Computed values

With DFT (LDA), we obtain for rhombohedral HgZnSeTe (11$\bar{2}$0) (R3m) (d$_{slab}$ = 6.5 Å) a conduction band minimum below the vacuum level of 4.7 eV.